DFT results

At the GGA-PBEsol level, the (110) surface of BaO6Br2 (space group C2/c) (12.3 Å film) shows an ionization energy of 6.74 eV.
According to HSE06, neutral O at an interstitial site (O_i) in ScPdIn5 (space group P4/mmm, #123) (28-atom cell, from the pure elements) (remark: doubtful: it includes the strain energy of another functional's geometry) has a formation energy of -1.99 eV.
At the DD-RSH-CAM level, Al substituting for Ga in Ga2Se2Te (space group I41md) (12.5% Al) shows a calculated widest gap near the Fermi level of 2.953 eV and a calculated gap between filled and empty levels of 2.953 eV.
According to AM05, a (100) slab of Ga2SbS4 (space group I4/m, #87) (10.8 Å film) (remark: doubtful: it includes the strain energy of another functional's geometry) has a surface energy of 0.19 J/m².
According to GGA-PBEsol, neutral Sc on the Hf site (Sc_Hf) in Sc4HfNi5 (space group P4/mmm, #123) (40-atom cell, from the pure elements) has a formation energy of -0.15 eV.
According to HSE06, the (001) surface of BeP2 (space group P41212) (4.2 Å film) has an electron affinity of 3.77 eV.
According to HSE06, neutral Au on the Al site (Au_Al) in Hf3Au2Al (space group Fd-3m, #227) (24-atom cell) has a calculated gap between filled and empty levels of 0.000 eV.
At the r²SCAN level, a Co substitutional on Cu (Co_Cu) in stannite Cu2ZnSnS4 (1 in 8) shows a substitution energy of 0.64 eV.
According to HSE06, the (110) surface of ZrPd5In4 (space group P4/mmm) (9.4 Å film) (remark: doubtful) has a density of states within about 0.2 eV of the Fermi level of 0.318 states/eV per atom.
At the HSE12s level, ZrNbVGe6 (space group P2, #3) shows a density of states within about 0.4 eV of the Fermi level of 0.263 states/eV per atom and an energy of mixing from Zr2VGe6 and Nb2VGe6 in the C222 structure of -4.742 meV/atom.
At the r²SCAN level, an Ir substitutional on Co (Ir_Co) in Hf4CoBi2 (space group C2/c, #15) (1 in 4) shows a lattice constant a of 12.20 Å, a lattice constant b of 11.05 Å, a lattice constant c of 5.181 Å, a mean distance from the doped site to its 10 nearest neighbours of 2.712 Å and a change in volume per atom of 1.058 %.
At the HSE06 level, Sb substituting for Sn (site 1 of 2) in GdRu4Sn6 (space group I-42m) (8.33% Sb) shows a density of states within about 0.4 eV of the Fermi level of 0.372 states/eV per atom, a spin polarisation near the Fermi level of -1.80 %, a net spin moment of the cell of 14.2 μB and a largest spin moment on one atom of 7.133 μB.
According to r²SCAN, Ba4AgGe (space group C2/c, #15) has a formation energy of -0.34 eV per atom.
According to PET-MAD-S 1.6 (machine-learned potential), Nb5Al (space group Cmmm) has a volume of 17.7 Å³ per atom.
According to r²SCAN, a (110) slab of Rh2NiAl (space group Fm-3m, #225) (4.2 Å film) has a magnetic moment of 0.56 μB per atom.
According to PET-MAD-S 1.6 (machine-learned potential), a neutral Ti interstitial (Ti_i) in TiWP2 (space group P-3m1, #164) (36-atom cell, from the pure elements) has a formation energy of 3.45 eV.
At the PET-MAD-S 1.6 (machine-learned potential) level, a (110) slab of Mg2Zr2Ti (space group I4/mmm, #139) (4.3 Å film) shows a surface energy of 1.31 J/m².
According to HISS, a (010) slab of HgZnS2 (space group Cm, #8) (3.9 Å film) has a calculated smallest direct gap of 3.179 eV.
At the rev-vdW-DF2 level, In6TeSeF14 (space group Cm, #8) shows a volume of 21.9 Å³ per atom.
According to HSE06, a Sb substitutional on Se (Sb_Se) (next to 3 Cd and 1 Hg) in Cd3HgSe2Te2 (space group Pm, #6) (1 in 8) has a substitution energy of 2.10 eV.
According to r²SCAN, an As substitutional on Fe (As_Fe) in rhombohedral BiFeO3 (space group R3c, #161) (1 in 8) has a substitution energy of 2.64 eV.
At the HSE06 level, C substituting for N (next to 1 Hf, 4 Nb and 1 Ti) in HfTi2NbN4 (space group P4mm) (1 in 16) (remark: doubtful) shows a substitution energy of 0.77 eV.
At the MS1 level, Co substituting for Ir in Y3Ir2Pd (space group Cmmm) (25% Co) shows a density of states within about 0.4 eV of the Fermi level of 0.487 states/eV per atom, a spin polarisation near the Fermi level of -0.57 %, a net spin moment of the cell of 1.443 μB and a largest spin moment on one atom of 1.659 μB.
According to r2SCAN+SOC, Bi2Pd (space group Fm-3m, #225) has a density of states within about 0.4 eV of the Fermi level of 0.391 states/eV per atom.
According to r²SCAN, a neutral S vacancy (V_S) (site 5 of 10) in Nb3S5 (space group P1, #1) (32-atom cell) has a mean outward shift of the defect site's first shell of neighbours of 0.007 Å and a largest shift of a host atom of 0.073 Å.
At the HSE06 level, a (110) slab of SnS2 (space group I-42d, #122) (6.1 Å film) shows an ionization energy of 7.17 eV. Measurements on SnS2 (P-3m1) find an ionisation energy of 6.54 eV.
According to GGA-PBEsol, a Ge substitutional on In (Ge_In) in Y6PtIn2 (space group P-62m, #189) (1 in 6) has a density of states within about 0.4 eV of the Fermi level of 1.301 states/eV per atom.
According to HSE06, Gd substituting for Tb in Ba2TbSbO6 (space group Fm-3m) (1 in 4) (remark: doubtful) has a calculated widest gap near the Fermi level of 4.456 eV.
At the r²SCAN level, Au substituting for In in rock-salt InAs (space group Fm-3m) (1 in 27) (remark: doubtful) shows a density of states within about 0.4 eV of the Fermi level of 0.435 states/eV per atom.
At the HSE06 level, K2PuCl6 (space group C2/m, #12) shows a largest spin moment on one atom of 3.924 μB.
At the r²SCAN level, FePt2 (space group I4_1/amd, #141) shows a lattice constant a of 3.860 Å, a lattice constant c of 23.27 Å, a density of 17.09 g/cm³, a mean distance to the nearest neighbour of 2.707 Å and a shortest distance between two atoms of 2.693 Å.
At the r2SCAN+SOC level, Sc3Ge2 (space group R-3, #148) shows a density of states within about 0.4 eV of the Fermi level of 0.642 states/eV per atom.